When a neutral Zn vacancy (8-fold site) in Zr5RhZn4 (P4/mmm) (40-atom cell, from the pure elements) is calculated with MACE-MPA-0 (machine-learned potential), the formation energy is 1.70 eV.
When a neutral Ar interstitial in LiH3NI (P21) (48-atom cell, from the pure elements) is calculated with PET-OMat-S (machine-learned potential) (remark: doubtful: it includes the strain energy of another functional's geometry), the formation energy is 1.15 eV.
When the V$_{Si}^{0}$ defect in ordered CaIrGe$_{0.5}$Si$_{0.5}$ (No. 99) (relative to the pure elements, supercell of 24 atoms) is calculated with r²SCAN+rVV10, the formation energy is 3.48 eV.
We ran PET-OMAD-S (machine-learned potential) on the V$_{Ir}^{0}$ defect (site 1 of 2) in Ti$_4$MoIr$_3$ (No. 139) (relative to the pure elements, supercell of 32 atoms) and found that its formation energy is 3.46 eV.
We ran SOGGA on the V$_{As}^{0}$ defect (site 2 of 2) in Ga$_5$N$_2$PAs$_2$ (No. 8) (relative to the pure elements, supercell of 30 atoms) (remark: doubtful: it includes the strain energy of another functional's geometry) and found that its formation energy is 1.43 eV.
When the V$_{S}^{0}$ defect (site 1 of 2) in TiS$_2$I$_2$ (No. 12) (relative to the pure elements, supercell of 30 atoms) is calculated with r²SCAN+D3(BJ)-ATM, the formation energy is 0.25 eV.
When a neutral Sb interstitial in BaIn4Sb2 (C2/m) (28-atom cell, from the pure elements) is calculated with LDA (remark: doubtful: it includes the strain energy of another functional's geometry), the formation energy is 0.53 eV.
We ran HSE06 on the H$_{i}^{0}$ defect in Zr$_6$VSb$_2$ (No. 157) (relative to the pure elements, supercell of 27 atoms) (remark: doubtful: it includes the strain energy of another functional's geometry) and found that its formation energy is -0.76 eV.